DFT results

crystal & space group & case & theory & remark & result \\
\hline
BaIrSiO$_6$ & P312 & - & revTPSS & - & net spin moment 0.3 μB per atom \\
CuGeBi$_2$ & I$\bar{4}$2d & - & MACE-MPA-0 (machine-learned potential) & - & Voigt–Reuss–Hill shear modulus 4.75 GPa; E$_{Hill}$ 13.75 GPa; single-crystal elastic constant C11 48.98 GPa; single-crystal elastic constant C12 45.36 GPa; single-crystal elastic constant C13 39.60 GPa; single-crystal elastic constant C33 47.80 GPa \\
Mg$_2$CuInS$_4$ & I$\bar{4}$2m & - & PBEsol & - & single-crystal elastic constant C33 82.63 GPa; single-crystal elastic constant C44 29.87 GPa; isotropic Poisson ratio (VRH) 0.357; polycrystalline longitudinal sound velocity 5.259 km/s; transverse acoustic velocity v$_T$ in polycrystalline form 2.482 km/s; θ$_D$ from elastic constants 298.4 K \\
Zr$_3$GaC & Cmcm & - & r²SCAN & - & formation energy -0.8 eV per atom \\
NbRu2 & P63/mmc & - & SevenNet-l3i5 (machine-learned potential) & - & average volume per atom 15 Å³/atom \\
LaZn$_2$In & Cmcm & - & PBEsol & - & N(E) within ~0.2 eV of E$_F$ 0.350 states/eV per atom \\
ordered RhAl$_{1.5}$In$_{1.5}$ & Pmc2$_1$ & under an applied pressure of 4 GPa & LDA & - & theoretical band gap 0.0 eV \\
Sc$_6$AsN$_5$ & P31m & - & DD-r2SCANH & - & theoretical band gap 3.0 eV \\
CsScSe$_2$ & Immm & under an applied pressure of 8 GPa & rMS-RPBEl & - & median photon energy of the optical transitions 5.457 eV \\
BaTa$_2$Se$_2$S$_4$ & Cm & under an applied pressure of 0.5 GPa & HSE06 & - & average electron effective mass 0.96 m0 \\
SrCu$_2$O$_2$ & I4$_1$/amd & - & PBEsol & - & average volume per atom 14 Å³/atom \\
Hg$_2$ZnSb$_2$ & P3m1 & - & r²SCAN & - & N(E) within ~0.2 eV of E$_F$ 0.397 states/eV per atom \\
TaMo$_3$Ir$_2$Co$_2$ & Fmm2 & - & PET-OMat-S (machine-learned potential) & - & lowest zone-center optical phonon frequency (negative if imaginary) 93.84 cm^-1 \\
TaCu2Al & P4/mmm & - & PBEsol & - & average Fermi velocity 5.993 10⁵ m/s; Voigt–Reuss–Hill shear modulus 71.36 GPa; E$_{Hill}$ 187.6 GPa; single-crystal elastic constant C11 225.7 GPa; single-crystal elastic constant C12 146.0 GPa; single-crystal elastic constant C13 143.3 GPa \\
Ru$_3$PtAl$_4$ & R$\bar{3}$m & (0001) biaxial strain, ε = -0.75% & PET-OMat-S (machine-learned potential) & - & E(ε) − E(0) 1.910 meV per atom; avg. in-plane stress (+ = tension) -2.995 GPa \\
TaMo3S5Te3 & Pm & - & rev-vdW-DF2 & - & N(E) within ~0.4 eV of E$_F$ 0.362 states/eV per atom \\
C2Cl2FNS & P212121 & +3.6% biaxial strain in the (001) plane, other dimensions held & HSEsol & - & theoretical band gap 5.2 eV \\
ordered BaCuP$_{0.5}$As$_{0.5}$ & P$\bar{6}$m2 & (10$\bar{1}$0) biaxial strain, ε = +3% & PBEsol & - & average volume per atom 24 Å³/atom \\
CsMnC$_3$N$_3$ & Fm$\bar{3}$m & -2.25% axial strain in the [111] direction & PBEsol & - & average volume per atom 15 Å³/atom \\
AgSc2CSn & P4/mmm & on the lattice of MgSc2CSn & r²SCAN & - & N(E) within ~0.2 eV of E$_F$ 0.372 states/eV per atom; Voigt–Reuss–Hill shear modulus 57.13 GPa; E$_{Hill}$ 144.4 GPa; single-crystal elastic constant C11 196.6 GPa; single-crystal elastic constant C12 48.96 GPa; single-crystal elastic constant C13 59.09 GPa \\
NiV$_2$Ge$_2$ & C2/m & - & SevenNet-l3i5 (machine-learned potential) & - & lowest zone-center optical phonon frequency (negative if imaginary) 81.86 cm^-1 \\
PuCoC$_2$ & Amm2 & (001) biaxial strain, ε = +1.5% & CHGNet 0.3.0 (machine-learned potential) & without LO-TO splitting & highest Γ-point phonon frequency 1145 cm^-1 \\
AsOF & Cc & +2% biaxial strain in the (100) plane & PBEsol+D3 & - & hole conductivity effective mass (directional harmonic mean) 1.661 m0 \\
CSe$_2$ & Pa$\bar{3}$ & - & LDA & - & average electron effective mass 1.38 m0 \\
Ca$_2$LaInS$_4$ & Imma & Imma site ordering, fraction of unlike pairs = 62% & TM & doubtful: it includes the strain energy of another functional's geometry & ΔE relative to the P2/m configuration 8.537 meV per atom \\
Mn$_5$Pt & P$\bar{6}$2m & with the lattice vectors of Mn$_5$Ni & SevenNet-l3i5 (machine-learned potential) & - & single-crystal elastic constant C44 61.58 GPa; isotropic Poisson ratio (VRH) 0.418; polycrystalline longitudinal sound velocity 6.795 km/s; transverse acoustic velocity v$_T$ in polycrystalline form 2.552 km/s; θ$_D$ from elastic constants 387.6 K \\
Nb$_3$Co$_2$PdSi$_3$ & P3m1 & - & r²SCAN & - & formation energy -0.3 eV per atom \\
KRbLiHgF$_6$ & P4$_2$/mmc & - & r²SCAN & - & average volume per atom 15 Å³/atom \\
TaTi3Se6Te2 & P-6m2 & on the lattice of TaMo3Se6Te2 & rev-vdW-DF2 & - & nearest-neighbor distance averaged over all atoms 2.611 Å; Ti-site bond length averaged over the 6 nearest neighbours 2.544 Å \\
C$_7$H$_8$O$_2$Te & P$\bar{1}$ & under an applied pressure of 1 GPa & r2SCAN+D3(BJ) & - & theoretical minimum direct energy gap 2.033 eV \\
KSnH & P2$_1$/m & - & HSE06 & - & theoretical band gap 0.9 eV \\
ScAgTe2 & P3m1 & - & MACE-MPA-0 (machine-learned potential) & - & single-crystal elastic constant C44 10.13 GPa; isotropic Poisson ratio (VRH) 0.364; polycrystalline longitudinal sound velocity 3.234 km/s; transverse acoustic velocity v$_T$ in polycrystalline form 1.496 km/s; θ$_D$ from elastic constants 161.9 K \\